DFT results

| Formula | Case | Functional | Remark | Result |
|---|---|---|---|---|
| elementary step (CH₃)₃CNH₂* → CH₃C(CH₂)(CH₃)NH₂* + H* on the Ru(0001) surface precovered by 3.1 Me-amd nm⁻² | 1.59 nm² cell, Me-amd: N,N'-dimethylacetamidinate | harmonic transition-state theory on RPBE//rev-vdW-DF2 | may be too fast, as any rise to the separated fragments isn't counted; the reactant is unbound in this method, so this means little | log10 of the forward rate constant in s⁻¹ (200 °C) -23.8; log10 of the forward rate constant in s⁻¹ (300 °C) -17.9; log10 of the forward rate constant in s⁻¹ (400 °C) -13.7 |
| CCO* → C2* + O* on Ir(100) | - | harmonic transition-state theory on RPBE//rev-vdW-DF2 | - | log10 of the forward rate constant in s⁻¹ (200 °C) -17.1; log10 of the forward rate constant in s⁻¹ (300 °C) -12.0; log10 of the forward rate constant in s⁻¹ (400 °C) -8.5; log10 of the backward rate constant in s⁻¹ (300 °C, per site at unit coverages) -0.2 |
| surface reaction cyclo[CH(O)CHCHCH₂CHCH](ads) → cyclo[CH(O)CHCHCHCHCH](ads) + H(ads) on Rh(100) | - | harmonic transition-state theory on r2SCAN+rVV10//rev-vdW-DF2 | the same calculation in rev-vdW-DF2 missed its lab check on barriers | log10 of the forward rate constant in s⁻¹ (200 °C) 9.5; log10 of the forward rate constant in s⁻¹ (300 °C) 10.2; log10 of the forward rate constant in s⁻¹ (400 °C) 10.7; log10 of the backward rate constant in s⁻¹ (300 °C, per site at unit coverages) 3.5 |